DFT results

With CHGNet 0.3.0 (machine-learned potential), we obtain for the (11-20) Sc2AsS surface in R-3m (5.6 Å thick film) an E_surf of 0.63 J/m².
Calculations on the (11-20) La2UO6 surface in P-3m1 (3.9 Å thick film) with DFT-HSE06 yield an E_surf of 0.60 J/m².